Simulation summary

- product complex of the vapor-phase ligand redistribution InCl3 + Al(C2H5)3 → In(C2H5)Cl2 + Al(C2H5)2Cl, multiplicity: singlet: ωB97X-D3(BJ) molar entropy at 298 K and 1 bar referenced to the isolated reactants -177.4 J/(mol K), d(Cl–Al) of the additional bond between the reactants 2.30 Å, Mayer bond order for the additional inter-reactant Cl-Al bond 0.66, overall charge on the first reactant's atoms by Hirshfeld (stockholder) partitioning 0.02 e
- silicon (100) surface, initially bare with p(2×2) buckled dimers, after adsorption of 5.1 × 10¹⁴ HBr molecules/cm², removal of one surface atom as SiBr2(g), 1.18 nm² surface cell: rev-vdW-DF2//r2SCAN+rVV10 (remark: not checked against measurements; a rebuilt layer, which a real surface needn't reach; an upper bound) E_rem, lowest value among the sites found, any ligands sourced from the surface 3.10 eV
- MoCl5* + SiH3* → MoCl4* + SiH3Cl* on Mo(110): RPBE//rev-vdW-DF2 (remark: only an estimate, as no saddle converged; further bonds break past the saddle) Ea relative to separately adsorbed reactants 0.63 eV
- cubic TiN in Fm-3m, cleavage fracture on (100) planes, interlayer spacing 2.12 Å at the cut, mixed Ti/N termination on both faces: PBEsol on rescaled r2SCAN geometries (remark: not checked against measurements) relaxed cleavage energy (sum over both faces, 1×1 cell) 3.00 J/m2, unrelaxed work of separation (both surfaces combined) 3.66 J/m2, ideal cleavage strength (rigid separation, estimated at the opening where the r2SCAN stress peaks) 33.4 GPa
- In-doped zinc-blende GaN (50% of cations replaced), fully relaxed Ga24In24N48 supercell, one special quasi-random structure: r2SCAN+rVV10 volume/cation 26.51 Å3
- bare W(110), Hf atom (bonded to 4 F, and to W of the surface) of intact adsorbed HfF4, coverage 0.88 per nm²: RPBE ΔSCF on r2SCAN+rVV10 geometries (remark: its lab check passed, but had no case like this; its calibration, in a metal, may not carry over; less sure for a transition metal in a compound) Hf 4f7/2 BE (vs. EF, one-point calibration to experiment) 15.59 eV
- tetragonal perovskite TiBaO3, substitutional Ga impurity at the Ba site: DD-RSH-CAM (remark: the perfect host is probably unstable at 0 K; this method missed its lab check) ε(+/-) − Ev 3.56 eV, Ec − ε(+/-) 0.78 eV
- the reaction Mo(HI)(NH)* → Mo(NH)* + HI* on Mo/N-terminated β-Mo2N(001): harmonic transition-state theory on optB88-vdW//rev-vdW-DF2 (remark: the same calculation in rev-vdW-DF2 missed its lab check on barriers) log10 kf(200 °C) in s⁻¹ 9.2, log10 kf(300 °C) in s⁻¹ 9.9, log10 kf(400 °C) in s⁻¹ 10.3
- aqueous-phase [CeF(H2O)7]3+, tetragonal antiprism in the singlet state: ωB97M-V/SMD//B3LYP-D4 with 12 explicit outer waters net IAO charge on the outer-sphere waters 0.83 e
- bare Ru(0001), reaction Ru(EtCp)2 → C14H17Ru* + H* (by C-H scission; Ru(EtCp)2 = bis(ethylcyclopentadienyl)ruthenium) at a full inhibitor layer of hexanethiol (bound by HexSH → C6H13S* + ½ H2; 5.7 per nm²), less one molecule per cell,, 1.57 nm² cell: optB88-vdW//r2SCAN+rVV10 (remark: not checked against measurements) ETS − E(separated reactants) 1.11 eV, activation barrier from the adsorbed state 1.87 eV, inhibitor-induced shift in transition-state energy (inhibited minus uninhibited surface, each at its best site) 2.79 eV, reaction energy from the separated reactants to the adsorbed products 0.28 eV
- silylation channel of the gas-phase Nb(CH3)3Cl2 + SiH4 reaction leading to Nb(SiH3)(CH3)2Cl2 + CH4: transition-state theory with Eckart tunneling on PBE0-D3(BJ)//ωB97X-D3(BJ) (remark: not checked against measurements) log10 k_HPL at 100 °C (k in cm³/molecule/s) -26.9, log10 k_HPL at 200 °C (k in cm³/molecule/s) -24.1, log10 k_HPL at 300 °C (k in cm³/molecule/s) -22.2, log10 k_HPL at 400 °C (k in cm³/molecule/s) -20.9
- (111) face of bare copper, ordered monolayer of the thiol C2H6S (R-SH → RS* + ½ H2, R = ethyl): rev-vdW-DF2 (remark: not checked against measurements; without the metal adatoms that real thiolates bind; a small difference, which magnifies errors) reaction energy per additional molecule as coverage goes from 3.64 to 4.55 nm⁻² (negative if favourable) -1.3 eV, reaction energy per additional molecule as coverage goes from 4.55 to 5.21 nm⁻² (negative if favourable) -1.0 eV
- beryllium–tungsten neutral-atom pair in isolation, lowest potential curve found, separated-atom asymptote set to zero: scalar-relativistic LDA (remark: not checked against measurements) interaction energy ΔE_int at 0.15 Å 8733.9 eV, interaction energy ΔE_int at 0.2 Å 4812.6 eV, interaction energy ΔE_int at 0.25 Å 2919.3 eV, interaction energy ΔE_int at 0.3 Å 1903.1 eV, interaction energy ΔE_int at 0.35 Å 1295.8 eV, interaction energy ΔE_int at 0.4 Å 905.0 eV
- gas-phase IrH2Cl fragmenting into IrHCl and atomic hydrogen: r2SCAN-D4//ωB97X-D3(BJ) (remark: not checked against measurements) BDE at 0 K 3.18 eV
- Ni ad-cluster of 6 atoms on a freestanding MoS2 sheet one layer thick, lacking one in 16 of its top S atoms, lowest-energy structure found, unreacted with the surface: r2SCAN+rVV10 (remark: this method missed its lab check) formation energy per atom relative to the bulk metal 1.18 eV, E_bind per atom, free-atom reference (positive = stable) 3.66 eV
- low-density amorphous structure of InGaZnO4 at 4.75 grams per cubic centimetre, O atom (bonded to 3 In and 1 Zn; 3.31 Å from the defect) at an O vacancy (charge 0; the missing O was bonded to 1 In, 1 Ga and 1 Zn; nearest metals In at 1.6 Å, Ga at 1.7 Å, Zn at 1.8 Å, In at 3.7 Å and Zn at 4.0 Å): LAK on r2SCAN geometries (remark: such values missed their lab check; a learned potential made the glass; the sign means little, as η is near 1) ¹⁷O quadrupole coupling C_Q (eQV_zz/h) 2.11 MHz